Calculated properties

Ta(CH₃O)₂(NH₂)* → Ta(CH₃O)₂(NH)* + H* on the N-terminated ε-TaN(101̄1) surface by rev-vdW-DF2 (remark: the barrier may be too low, as DFT didn't follow the whole path) -> N-H distance in the transition state (breaking bond) 1.32 Å, magnitude of the transition state's imaginary frequency (rigid slab) 1297 cm-1, net Bader charge on the adsorbate in the transition state -0.20 e, zero-point correction to the forward barrier -0.19 eV
TS3, Si-N scission of Si(CH₃)₂(NH₂)-NHSiH₃ (SiCN cluster) by H₃PO₄ + H₃O⁺, aqueous, 3 further explicit waters, etchant at 1 mol/L, its parts already together, associative path; at this point: Si-N breaks by B3LYP-D4/C-PCM -> Si-N distance (bond to the leaving group) 2.829 Å, magnitude of the imaginary frequency 45 cm-1